Simulation summary

Within MACE-MPA-0 (machine-learned potential), CoCu$_5$Ni$_2$ (C2/m, monoclinic) is found to have an incompressibility of 149 GPa.